Computed values

| Formula | Space group | Method | Optical dielectric constant (real part, 633 nm) | ε2 at 633 nm |
|---|---|---|---|---|
| MgNbCo2 | P4/mmm | DFT (r2SCAN) | 9.9 | 27 |
| ZrRhZn2 | Pmmn | DFT (r2SCAN) | 3.4 | 25 |
| Ti2AgAl | P4/mmm | DFT (r2SCAN) | 0.78 | 19 |
| MgIr3 | Cmmm | DFT (r2SCAN) | -21 | 25 |
| CaPt6Ga4 | P-6m2 | DFT (r2SCAN) | -1.9 | 20 |
| Y6SnSi2Te3 | C2/m | r2SCAN+rVV10 | 5.3 | 11 |
| Sc2CrRh5B2 | P4/mbm | DFT (r2SCAN) | 1.8 | 23 |
| Rh2SiAs | Pmc21 | DFT (r2SCAN) | 14 | 18 |
| Y4NiAg | F-43m | DFT (r2SCAN) | 1.9 | 22 |
| BaRhN | P4_2/mmc | DFT (r2SCAN) | 0.44 | 4.7 |
| In2MoTeO8 | Cmmm | DFT (r2SCAN) | 3.1 | 0.99 |
| LaCo3Ga2 | P6/mmm | DFT (r2SCAN) | -0.96 | 22 |